Computed values

[rev-vdW-DF2//r2SCAN+rVV10] fluorinated (1̄11) facet of m-ZrO₂ carrying 18.0 F per square nanometre, reaction Zr(C2H5)3* + F* + C2H6(g) → Zr(C2H5)4* + HF(g) at a top Zr atom (originally bonded to 6 F; already out on the surface, 6.4 Å from its lattice site), for a reconstructed variant of the surface, lateral cell area 1.33 nm² (remark: not checked against measurements; includes a rearrangement of the surface; the surface has many rebuilt forms, and lower ones may exist; the surface is metastable, as it has a lower form): reaction energy of the ligand's uptake = 2.96 eV
[HSE06-D3(BJ)//r2SCAN+rVV10] β-ZrF4(-111), reaction Zr(OCH3)2* + F* + CH3OH(g) → Zr(OCH3)3* + HF(g) at a top Zr atom (originally bonded to 6 F), 1.80 nm² cell (remark: not checked against measurements; a state may be metastable): reaction energy of the ligand's uptake = 0.39 eV
[r2SCAN+rVV10] α-AlF3(01-12) at its sixfold site, reaction Al* + F* + HCl(g) → AlCl* + HF(g) at a top Al atom (originally bonded to 6 F), 1.92 nm² cell (remark: not checked against measurements): reaction energy of the ligand's uptake = 0.35 eV
[ωB97M-V//r2SCAN+rVV10] MnCl₂ (101̄4), reaction Mn(acnac)* + Cl* + Hacnac(g) → Mn(acnac)2* + HCl(g) (acnac = 4-iminopent-2-en-2-olate) at a top Mn atom (originally bonded to 5 Cl), 1.58 nm² surface cell (remark: not checked against measurements): reaction energy of the ligand's uptake = 0.30 eV